[PBEsol on rescaled r²SCAN geometries] orthorhombic titanium monosilicide in Pnma, Nᵢ, NH₃ and H₂ partial pressures of 1 bar each, compound formation neglected (remark: not checked against measurements): log₁₀ c_eq (dissolved N atoms per host atom, T = 100 °C) = -13.6, log₁₀ c_eq (dissolved N atoms per host atom, T = 400 °C) = -6.9, log₁₀ c_eq (dissolved N atoms per host atom, T = 800 °C) = -3.6